When MoCl5 adsorbed on a full inhibitor layer of acetylacetone (enol) (bound by Hacac + OH* → C5H7O2* + H2O; 3.3 per nm²) on a-HfO2 with an OH site density of 6.7 sites/nm² (1.19 nm² of surface per supercell) is calculated with HSE06-D3(BJ)//r2SCAN+rVV10 (remark: not checked against measurements; an electron may have moved between the precursor and the surface; its electronic state is in doubt; one patch of a glass that a learned potential made; the adsorbed precursor is ionized, so this holds only at about one per cell), the molecular adsorption energy, E(surface + molecule) − E(surface) − E(molecule) is -0.88 eV. When RuO4 adsorbed on a full inhibitor layer of benzaldehyde (bound by benzaldehyde → benzaldehyde*; 2.2 per nm²) on clean TiN(100) surface (1.78 nm² of surface per supercell) is calculated with optB88-vdW//r2SCAN+rVV10 (remark: not checked against measurements; its electronic state is in doubt), the molecular adsorption energy, E(surface + molecule) − E(surface) − E(molecule) is -5.79 eV.